Simulation summary

r2SCAN+U+rVV10 run on monoclinic Mo2NCl8 in P2/c finished: incompressibility = 12 GPa
r2SCAN+rVV10 run on orthorhombic Hg3MgTe4 in Pmn2_1 finished: incompressibility = 41 GPa
r²SCAN run on tetragonal In3MgCa in I-4m2 finished: incompressibility = 44 GPa
r²SCAN run on Y7In in Fm-3m finished: incompressibility = 43 GPa
r²SCAN run on monoclinic RuAg2CaF8 in P2/m finished: incompressibility = 32 GPa
r²SCAN run on trigonal Ti8C3As2N3 in P-3m1 finished: incompressibility = 224 GPa
r²SCAN run on cubic InRh2Y in Fm-3m finished: incompressibility = 142 GPa
r²SCAN run on tetragonal Zn2Ir4TiGe in P4/mmm finished: incompressibility = 243 GPa
r2SCAN+rVV10 run on C4H7Al3FN2O12P3 in P-1 finished: incompressibility = 33 GPa
r²SCAN run on tetragonal Ag3F4 in I-42d finished: incompressibility = 59 GPa
r2SCAN+rVV10 run on hexagonal BaP in P-62m finished: incompressibility = 41 GPa
r²SCAN run on LaYGe2 in Amm2 finished: incompressibility = 75 GPa
r²SCAN run on tetragonal CuNa5O2Te in P4/mmm finished: incompressibility = 36 GPa
r2SCAN+rVV10 run on trigonal Ti3LiSe6 in P-3m1 finished: incompressibility = 39 GPa
r2SCAN+rVV10 run on monoclinic Bi6La5Sr in C2/m finished: incompressibility = 49 GPa
r²SCAN run on orthorhombic Al5Cu4Sr2 in Fmmm finished: incompressibility = 66 GPa